formula, symmetry, case, theory, remark, result
C(001)-(2×1):H, -, "reaction NH2(g) + H* → NH3(g) (abstraction by a radical) at a surface C atom, 1.01 nm² cell", HSE06-D3(BJ)//r²SCAN+rVV10, not checked against measurements, "binding energy before reaction (negative if bound) -0.14 eV; energy change on going from the separated reactants to the separated products -0.22 eV; reaction energy from separated reactants to adsorbed products, before desorption -0.45 eV; E_des of the gaseous product 0.23 eV"
gas-phase dissociation VCl3(NHtBu)⁺ → VCl2(NHtBu) + Cl⁺, -, -, ωB97M-V//ωB97X-D3(BJ), not checked against measurements; the double hybrid and the other functionals disagree; the ion is at best metastable, dissociation energy (T = 0 K) 7.53 eV
amorphous In-Ga-Zn-O (In:Ga:Zn = 2:1:3), -, "O atom (bonded to 1 In and 3 Zn at 1.99 to 2.16 Å), defect-free, quenched sample 6", r²SCAN with semicore states, such values missed their lab check; a learned potential made the glass, nuclear quadrupole coupling constant C_Q of ¹⁷O 2.88 MHz
rutile (TiO₂), -, "vacancy on the titanium sublattice, net spin 1 μB at charge -1 and 0 μB at charge -2, in a metastable form at charge -2", DD-r²SCAN, one charge is never the lowest (negative U); depends on the cell's size; such values missed their lab check, "Franck–Condon energy E_FC in final charge state -1, from the ground-state geometry of initial charge state -2 1.51 eV; Huang–Rhys factor in charge state -1, starting from the geometry of charge state -2 42; ħΩ (charge -1, -1/-2 configuration coordinate) 32 meV; Franck–Condon energy E_FC in final charge state -2, from the ground-state geometry of initial charge state -1 1.51 eV; Huang–Rhys factor in charge state -2, starting from the geometry of charge state -1 35; ħΩ (charge -2, -1/-2 configuration coordinate) 39 meV"
"vacancy-compensated antipolar Pbca-ZrO₂ (6.25 cation% Al, 3.12 cation% Si, 1.56% of O sites vacant)", -, "stress-free, one quasi-random Zr29Al2SiO63 cell", LDA, not checked against measurements, "pseudocubic lattice parameter, shortest axis 4.982 angstrom; intermediate pseudocubic lattice parameter 5.017 angstrom; longest pseudocubic axis 5.150 angstrom"
AlAs (F-43m) with Si replacing 3.12% of the As atoms (6.8×10²⁰ cm⁻³), -, "periodic array of neutral dopants, at the undoped r2SCAN lattice, no spin-orbit coupling", LAK on r²SCAN geometries, the same calculation in HSE06 missed its lab check, calculated dopant-induced band-gap change ΔE_g between host-derived band edges -0.126 eV
orthorhombic Lu₂Ni₂Al, #71, "(111) top surface, current in that plane and perpendicular to [1-10], single crystal with fully diffuse surfaces", r²SCAN + a Boltzmann size-effect model, not checked against measurements; its bulk resistivity comes from a calculation that missed its lab check, "ρ(295 K) of a square wire, w = h = 5 nm 47.3 μΩ·cm; ρ(295 K) of a square wire, w = h = 10 nm 34.6 μΩ·cm; ρ(295 K) of a square wire, w = h = 20 nm 28.3 μΩ·cm"
Zr-doped PbTiO₃ perovskite (2 Zr replacing Ti per 8 f.u.), -, "one quasi-random cell, stress-free, space group P4mm", r²SCAN+rVV10, not checked against measurements; functionals give different forms of the perovskite cell, fractional contribution of oxygen to the valence band edge 0.67; fractional contribution of lead to the valence band edge 0.32; CBM Ti fraction 0.89; CBM Zr fraction 0.07
decomposition of adsorbed RhO(CH₂CHCH₂) to adsorbed RhO and adsorbed CH₂CHCH₂ on the Rh(100) surface, -, -, harmonic transition-state theory on rev-vdW-DF2, this method missed its lab check on barriers, "log10(k_f/s⁻¹) at 200 °C 10.0; log10(k_f/s⁻¹) at 300 °C 10.5; log10(k_f/s⁻¹) at 400 °C 11.0; log10 of the reverse rate coefficient in s⁻¹ per surface site at 300 °C, for unit coverages of the reacting species 10.1"
Si substituting for C near the interface of nitrided SiO₂ with 4H-SiC(112̄0), -, "2.1 Å into the 4H-SiC from interface 2, at a site bonded to 4 Si", HSE06, one site in one model, "total spin magnetization in charge state 0 0.00 μ_B; nearest-neighbor distance of the Si atom, to Si, charge state 0 2.144 angstrom; intrinsic atomic orbital charge, Si atom, q = 0 -0.35 e"
α-AlF3(01-12) at its sixfold site, -, "reaction Al(C2H5)* + 2 F* → Al vacancy + AlF2(C2H5)(g) at a top Al atom (originally bonded to 6 F), 1.92 nm² cell", ωB97M-V//r²SCAN+rVV10, not checked against measurements, etch product desorption energy 5.22 eV
"silanol-terminated SiO₂ (α-cristobalite, (101) face) with 4.9 single ≡Si–OH sites per nm²", -, "Si atom (in C6H18ClGaSbSi2; bonded to 3 C and Sb; one of 2 alike) of the adsorbed product of the step O-GaCl2* + Sb(SiMe3)3 → O-GaCl(Sb(SiMe3)2)* + SiMe3Cl (earlier: GaCl3 monomer binds at O-H and loses Cl as HCl), coverage 0.61 per nm²", r²SCAN on r²SCAN+rVV10 geometries, the product may have lower forms, ground-state Bader charge of Si 2.30 e
amorphous In-Ga oxide (In:Ga = 1:2), -, "Ga atom (with a share of the trapped electrons; neighbours O at 1.86, 1.89 and 1.91 Å; nearest metal Ga at 2.67 Å; 1.63 Å from the defect) at an O vacancy (charge 0; the missing O was bonded to 3 Ga; nearest metals Ga at 1.6 Å, Ga at 1.7 Å, Ga at 2.3 Å, Ga at 2.9 Å and Ga at 3.1 Å)", LAK on r²SCAN geometries, such values missed their lab check; a learned potential made the glass, ⁷¹Ga C_Q -12.4 MHz; asymmetry parameter η of the electric field gradient tensor 0.53
PtAl2, Fm-3m, "F trapped at a vacancy of Al, F next to 2 Al, one Pt atom moved from its own site to a site of Al", r²SCAN, "not checked against measurements; the lowest interstitial has a host atom off its site, which may take a high barrier to reach; in the undisturbed crystal it would dissolve less, bind to vacancies more strongly and perhaps move faster", "binding energy E_b between the vacancy and the F interstitial (zero-point vibrations omitted, positive if binding is favourable) 0.38 eV; ZPE-corrected binding energy of interstitial fluorine to the vacancy (positive for attraction) 0.38 eV"
amorphous In-Ga-Zn-O (In:Ga:Zn = 1:2:1), -, hydroxyl's O at interstitial H (charge +1), r²SCAN with half a core hole, such values missed their lab check; a learned potential made the glass; some sites include a lasting rearrangement of the glass, "site-to-site scatter of the normalized first moment of the O K-edge absorption spectrum (1σ, 32 sites) 0.28 eV; O K-edge XAS centroid (528–548 eV, 1 eV broadening, calibrated to the measured ZnO peak, averaged over the 8 O sites bonded to 2 Ga) 540.38 eV; O K-edge XAS centroid (528–548 eV, 1 eV broadening, calibrated to the measured ZnO peak), averaged over the 5 sites bonded to 1 Ga and 1 Zn 540.28 eV; O K-edge XAS centroid (528–548 eV, 1 eV broadening, calibrated to the measured ZnO peak), averaged over the 3 sites bonded to 2 In and 1 Zn 539.84 eV; O K-edge XAS centroid (528–548 eV, 1 eV broadening, calibrated to the measured ZnO peak), averaged over the 5 sites bonded to 1 In and 1 Ga 540.36 eV; site-averaged O K-edge XANES centroid for O coordinated by 1 In + 1 Ga + 1 Zn (3 sites, range 528–548 eV, broadening 1 eV, aligned to the experimental ZnO peak) 540.26 eV"
tetragonal SnO₂, #136, "rutile-type structure, in tension along [100], other stresses relaxed", r²SCAN, -, elastic strain energy per atom under a tensile strain of 15% 104.5 meV/atom; elastic strain energy per atom under a tensile strain of 17.5% 139.5 meV/atom; elastic strain energy per atom under a tensile strain of 20% 177.7 meV/atom; elastic strain energy per atom under a tensile strain of 22.5% 218.5 meV/atom
inward transport of atomic oxygen at the ScSi (010) facet terminated by scandium, -, "axes c < a < b, the most weakly bound atom of an adsorbed layer of 10.3 O atoms/nm² (6 per cell), with the others left on the surface, from its most stable site on the surface to that up to 2.15 Å deep", rev-vdW-DF2, "not checked against measurements; metastable, as a structure with a displaced host atom lies lower; a lower minimum on the outer side makes the barrier from there higher; the saddle leads to a state with another adatom moved; not the effective barrier, as the route passes a lower minimum that would trap the atom", "transition-state energy relative to the initial state, excluding zero-point energy 0.61 eV"
"SiCl₂ on H-terminated Si(111), all top-layer Si dangling bonds capped by H", -, "coverage 0.87 per nm², intact", r²SCAN+rVV10, not checked against measurements, adsorption energy (negative if bound) -0.40 eV
4H-SiC, -, "substitutional chlorine on the carbon site next to substitutional boron on the carbon site, 4H polytype, charge +1, spin 1/2, on the hexagonal site of C and the quasi-cubic site of C, about Cs symmetry, nucleus: C with 4 Si at 1.88 to 1.89 Å, 4.36 Å from the atom with the most spin, mean of 2 alike", PBEsol on HSE06 geometries, -, ¹³C Fermi contact term a 24.5 MHz; anisotropic ¹³C HFC A_aniso (A∥ = A_iso + 2A_aniso) 1.27 MHz; N↑ − N↓ in the atom's Voronoi cell 0.015 electrons
"Ge-doped MgZnO₂ (Pmc2₁), 12.5% Ge_Zn, 2.6×10²¹ cm⁻³", -, "ordered alloy, periodic array of neutral dopants, at the undoped r2SCAN lattice, site symmetry m", r²SCAN, "not checked against measurements; the host is distorted throughout the cell; another form is close in energy, and other methods may prefer it", ⟨d_NN⟩ around Ge 2.170 angstrom; distance from Ge to its closest neighboring atom 1.929 angstrom; maximum nearest-neighbour distance of Ge 2.881 angstrom; displacement of the Ge atom from its ideal lattice site 0.06 angstrom; average distance from the original host atom to its nearest neighbors before substitution 1.982 angstrom; mean normal strain (ε_xx + ε_yy + ε_zz)/3 on freeing the cell 0.434 %
amorphous SiOₓ with x = 1.75 (modelled as Si40O70), -, "reaction Si-Si + HCl → Si-Cl + H-Si of one molecule with one Si-Si bond, at one 2.38 Å bond picked as typical, with the attacked Si bonded to 3 O and 1 Si, and the leaving Si to 3 O and 1 Si at angles of 107°, 108° and 118° to the bond", PBE0-D3(BJ) on r²SCAN+rVV10 geometries, "barely checked against measurements; the glass is a bond-switching model; other bonds change too; probably about 0.2 eV too low, to judge by coupled cluster on molecules", relative TS energy ΔE_TS (w.r.t. the gas-phase reactant and guest-free glass) 1.62 eV; activation energy relative to the molecule's lowest-energy state next to the bond 1.68 eV
amorphous InZnO_x (In/Zn = 1/1), -, "O atom (bonded to 2 In and 1 Zn; 3.49 Å from the defect) at interstitial H (charge -1; as H on metal; nearest metals Zn at 1.6 Å, Zn at 1.6 Å, In at 2.9 Å, In at 2.9 Å and In at 3.2 Å)", LAK on r²SCAN geometries, such values missed their lab check; a learned potential made the glass; usually not the lowest form at this charge; includes a lasting rearrangement of the glass, nuclear quadrupole coupling constant C_Q of ¹⁷O 5.19 MHz
amorphous Ga-Zn oxide (Ga:Zn = 5:1), -, "Ga atom (bonded to 4 O at 1.79 to 1.89 Å) (the lower in coupling of 2 such), defect-free, quenched sample 8", LAK on r²SCAN geometries, "such values missed their lab check; a learned potential made the glass; the sign means little, as η is near 1", ⁷¹Ga C_Q -19.7 MHz
Al interface diffusion at the Rh(111) ∥ β-Si₃N₄(0001) CSL interface, -, "matched at 25:3 surface cells, rotated by 30°, Si3N4 strained by 2% and 2%", PBEsol, the same calculation in r2SCAN missed its lab check; an idealized interface, E_seg relative to the most stable bulk Rh site (negative = bound) -0.39 eV
amorphous InGaO_x (In/Ga = 3/1), -, "O atom (bonded to 2 In and 1 Ga at 1.90 to 2.18 Å), defect-free, quenched sample 7", r²SCAN with semicore states, such values missed their lab check; a learned potential made the glass, nuclear quadrupole coupling constant C_Q of ¹⁷O 4.51 MHz
SiH₃N(CH₃)₂(ads) → N(CH₃)₂(ads) + SiH₃(ads) on Si-terminated MoSi₂(112) (tetragonal phase) precovered with 14.5×10¹⁴ F atoms/cm², -, 1.24 nm² cell, harmonic transition-state theory on r²SCAN+rVV10//rev-vdW-DF2, "the same calculation in rev-vdW-DF2 missed its lab check on clean surfaces' barriers; the layer has a lower arrangement that the search missed; the barrier may be too high, as the path starts above the reactants' lowest state; the surface itself rearranges; the layer rearranges into a higher form than its reference, and a lower one may exist; may include a further rebuilding of the surface; may be too fast, as any rise to the separated fragments isn't counted", "log10 of the reactive sticking coefficient at 300 °C, neglecting site blocking by the layer -25.4"
TaN, P-62m, "Ag migration by the vacancy mechanism, on Ta's site, paired with a vacancy of Ta", HSE06 on r²SCAN geometries, not checked against measurements; a hybrid on so coarse a k-mesh is unreliable in a metal; activation energies built on it missed their lab check, "energy barrier for migration parallel to [001] 4.60 eV; highest saddle-point energy for solute jumps, relative to the most stable solute–vacancy pair 4.60 eV"
the aqueous cleavage of the Si-O bond of SiF3-OSiH3 (a cluster model of SiO2) by F⁻, -, "4 further explicit waters, etchant at 1 mol/L, associative path", LC-ωPBE-D3(BJ)/SMD//B3LYP-D4, "this method missed its lab check; no saddle was found, so a constrained structure stands in for it", ΔG of TS1 for Si-F bond formation at 25 °C with respect to the separate reactants 27.8 kJ/mol
gaseous LaCp2(SH), -, name: bis(cyclopentadienyl)(sulfanyl)lanthanum, B2GP-PLYP-D3(BJ)//ωB97X-D3(BJ), not checked against measurements, vertical ionisation energy (VIE) 8.39 eV; adiabatic ionization energy 7.68 eV; vertical electron affinity EA_v 0.48 eV; adiabatic electron affinity (AEA) 0.60 eV; vertical detachment energy of the anion 0.62 eV
"the first transition state in the aqueous cleavage of the Si-C bond of SiF3-C6H5 (a cluster model of a low-k film, as made or after a plasma) by water", -, "3 further explicit waters, in pure water, associative path; at this point: Si-O forms", B3LYP-D4/C-PCM, -, Si–C distance to the leaving group 1.840 angstrom; imaginary frequency magnitude 138 cm^-1; interatomic distance r(Si-O) for the developing bond 2.232 angstrom; ∠(incoming group···central atom–leaving group) 84 degrees
Ga₂O₃ (amorphous), -, "O atom (bonded to 3 Ga; 3.15 Å from the defect) at an O vacancy with one H 2.6 Å away (charge -1; as H on metal; the missing O was bonded to 4 Ga; the metals nearest to the vacant site are Ga at 1.5 Å, Ga at 1.8 Å, Ga at 2.3 Å, Ga at 2.3 Å and Ga at 3.3 Å)", LAK on r²SCAN geometries, such values missed their lab check; a learned potential made the glass; metals trap two of the electrons, nuclear quadrupole coupling constant C_Q of ¹⁷O 3.94 MHz
uncovered (101̄0) surface of hexagonal wurtzite-type ZnO, -, "ordered monolayer of the phosphonic acid C12H27O3P (R-PO(OH)2 → RPO3H* + H*, R = dodecyl, H* on a surface anion)", rev-vdW-DF2, "this kind of calculation missed its lab check; at one density or more, a proton has passed between the heads, so the equation gives their average form", "surface density that minimises the energy per adsorbed molecule (2.39, 2.98 and 3.98 compared) 2.98 molecules/nm²"